Computed values

| Formula | Space group | Functional | Formation energy from the elements [eV atom⁻¹] |
|---|---|---|---|
| Ni3CdB2 | C2/m, #12 | DFT-r2SCAN | -0.19 |